Computed values

Calculations on an excess chlorine atom in a-MoN (mean over cells, at the most stable site) with r2SCAN meta-GGA (remark: a most stable site has a host atom moved to another place, and a lower one may have been missed; a learned potential made the glass) yield a distance from Cl to the nearest host atom of 2.46 Å and a coordination number of Cl of 5.
Calculations on an excess chlorine atom in a-Ti42Si8N50 (mean over cells, at the most stable site) with r2SCAN meta-GGA (remark: a most stable site has a host atom moved to another place, and a lower one may have been missed; a learned potential made the glass) yield a distance from Cl to the nearest host atom of 2.35 Å and a coordination number of Cl of 4.7.